{"compound": "P4/nmm LaCuOS (001)/Cmc21 SrBi2Ta2O9 (100)", "method": "r2SCAN+rVV10", "shortest film–substrate distance [Å]": 1.95}